DFT results

Within revTPSS, a substitutional Bi impurity at the Sn site (site 2 of 3) in monoclinic SnGeTe2 (space group C2) (1 in 9) (remark: doubtful: it includes the strain energy of another functional's geometry) is found to have a ΔE_sub of 0.6 eV. Within r²SCAN+D3(BJ), a substitutional Cd impurity at the Sn site in 4H-SnS2 (1 in 18) is found to have a ΔE_sub of 2.2 eV. The (10-10) surface of Ag3Cu (space group R-3m) (8.1 Å film) was studied in vdW-DF3-opt2 (remark: doubtful: it includes the strain energy of another functional's geometry), where its surface energy γ equals 1.2 J m⁻². Within BLYP, a neutral Nb vacancy (14-fold site) in rhombohedral Nb3Ru4Ga (space group R-3m) (32-atom cell, from the pure elements) (remark: doubtful: it includes the strain energy of another functional's geometry) is found to have a defect formation energy of 0.0 eV. Within MACE-MPA-0 (machine-learned potential), a neutral Au vacancy (site 7 of 7) in triclinic SrPtAu11 (space group P-1) (26-atom cell, from the pure elements) is found to have a defect formation energy of 0.3 eV. A neutral Pt-on-Zn antisite in tetragonal WPt6Zn (space group P4/mmm) (32-atom cell) was studied in DFT-PBEsol, where its density of states N(E) averaged over approximately E_F ± 0.4 eV equals 0.677 states/eV per atom. Al3GaO4 (space group C2) was studied in DFT-HSE06, where its ΔH_f equals -2.3 eV atom⁻¹. the (0001) rhombohedral Pd3S2 surface (space group R32) (10.3 Å film) was studied in DFT (LDA), where its electron work function equals 5.6 eV. In experiments on Mn3Ge (D0_22, I4/mmm), the saturation moment per atom is 0.23 μB (298 K, composition Mn3.4Ge). rhombohedral Mn3Ge (space group R-3m) was studied in SOGGA11, where its total magnetic moment per atom equals 1.3 μ_B/atom. C substituting for N (next to 4 Hf and 2 Zr) in Hf2ZrTiN4 (space group P4/mmm) (1 in 16) was studied in DFT-HSE06, where its density of states N(E) averaged over approximately E_F ± 0.4 eV equals 0.312 states/eV per atom. Within TASK, a neutral H vacancy (site 1 of 2) in monoclinic CaP2O4H4 (space group C2/c) (66-atom cell) is found to have a M_tot per cell of 1 μ_B and a largest atomic spin magnetic moment of 0.269 μ_B. A substitutional Bi impurity at the S site (next to 5 Gd) in monoclinic GdS2 (space group P2_1/c) (1 in 16) was studied in DFT-PBEsol, where its calculated highest occupied to lowest unoccupied eigenvalue gap equals 0.097 eV.